Computed values

DFT (r2SCAN) predicts that Ti2RhGa2 (P4/mbm) has a mean Bader basin volume (Ti) of 11.0 Å³, a mean Bader basin volume (Rh) of 21.5 Å³ and a mean Bader basin volume (Ga) of 16.8 Å³. DFT (r2SCAN) predicts that La₂Pt₂Sb (P4/mbm) has a mean Bader basin volume (La) of 21.0 Å³, a mean Bader basin volume (Pt) of 25.8 Å³ and a mean Bader basin volume (Sb) of 30.4 Å³. DFT (r2SCAN) gives Zr3Fe4Ge2Si2 (Immm) a mean Bader basin volume (Zr) of 14.0 Å³, a mean Bader basin volume (Fe) of 13.1 Å³, a mean Bader basin volume (Ge) of 20.4 Å³ and a mean Bader basin volume (Si) of 15.8 Å³. DFT (r2SCAN) predicts that SrRuIrGa₂ (I-4m2) has a mean Bader basin volume (Sr) of 17.9 Å³, a mean Bader basin volume (Ru) of 20.7 Å³, a mean Bader basin volume (Ir) of 23.9 Å³ and a mean Bader basin volume (Ga) of 16.8 Å³. DFT (r2SCAN) predicts that Ni3Si (P63/mmc) has a mean Bader basin volume (Ni) of 10.3 Å³ and a mean Bader basin volume (Si) of 10.7 Å³. r2SCAN+U predicts that MgAlVO4 (Imma) has a mean Bader basin volume (Mg) of 4.3 Å³, a mean Bader basin volume (Al) of 3.7 Å³, a mean Bader basin volume (V) of 7.7 Å³ and a mean Bader basin volume (O) of 13.4 Å³. r2SCAN+rVV10 predicts that Ba2SiS4 (P21/c) has a mean Bader basin volume (Ba) of 26.8 Å³, a mean Bader basin volume (Si) of 5.7 Å³ and a mean Bader basin volume (S) of 31.7 Å³. DFT (r2SCAN) gives SmCuSi (P6₃/mmc) a mean Bader basin volume (Sm) of 18.6 Å³, a mean Bader basin volume (Cu) of 17.1 Å³ and a mean Bader basin volume (Si) of 23.0 Å³.